Computed values

| compound | symmetry | system | functional | mean electron mass [electron masses] |
|---|---|---|---|---|
| RaBaZnN2 | P4/nmm | - | HSE06 with spin-orbit coupling where it matters | 0.79 |
| alpha-SnO | P4/nmm | - | DFT-r2SCAN | 0.26 |
| CuHgSeCl | Pmc21 | - | r²SCAN+D4 | 0.37 |
| SnLaSbO6 | R3 | - | DFT-r2SCAN | 0.43 |
| Ga2MgGeO6 | R3 | - | DFT-r2SCAN | 0.30 |
| SnKAs | R3m | - | DFT-r2SCAN | 0.31 |
| SnNaAs | P63mc | - | r²SCAN+rVV10 | 0.27 |
| YGaGeO5 | Pbam | - | DFT-r2SCAN | 0.39 |
| LiZnSb | F-43m | - | DFT-r2SCAN | 0.29 |
| Al4P2S3 | Cc | - | DFT-r2SCAN | 0.40 |
| Dion–Jacobson perovskite Nb3Sr2RbO10 | - | - | DFT-r2SCAN | 0.45 |
| Zn2As3Br | Cc | - | DFT-r2SCAN | 0.53 |
| NbS3-I | - | - | r²SCAN+rVV10 | 0.61 |
| NiMg2H4 | P-421c | carriers: electrons | HSE06 with spin-orbit coupling where it matters | 0.72 |
| ZrSe2S | P21/m | carriers: electrons | HSE06 with spin-orbit coupling where it matters | 0.27 |
| Sn2Cs2O3 | R-3m | - | DFT-r2SCAN | 0.42 |
| GaPbBr3 | R3c | - | DFT-r2SCAN | 1.07 |
| InBO3 | Pnnm | - | DFT-r2SCAN | 0.45 |
| Cd2MgAs2 | P-3m1 | - | DFT-r2SCAN | 0.17 |
| FeTlF4 | P4/mmm | - | DFT-r2SCAN | 46.26 |
| In2Zn4O7 | P63/mmc | - | DFT-r2SCAN | 0.22 |
| GaCdPS | Cc | - | DFT-r2SCAN | 0.14 |
| Ga3AsS3 | Pmn21 | - | DFT-r2SCAN | 0.23 |
| RbMnCl3 | Pm-3m | - | r²SCAN+U+rVV10 | 0.92 |
| KCu3S2 | C2/m | - | DFT-PBE | 0.28 |
| BaLiAs | P-6m2 | - | r²SCAN+rVV10 | 0.22 |
| ordered Mg0.5Zn0.5O | I41/amd | - | DFT-r2SCAN | 0.31 |
| HfNBr | Pmmn | - | r²SCAN+D4 | 0.52 |
| BaGa2Te4 | Cccm | - | r²SCAN+rVV10 | 0.26 |
| GeP2Br2 | P21 | - | r²SCAN+rVV10 | 0.50 |
| ordered BiBr1.5Cl1.5 | R32 | - | r²SCAN+rVV10 | 0.51 |
| Mg3Ga4S9 | P-3m1 | - | r²SCAN+rVV10 | 0.25 |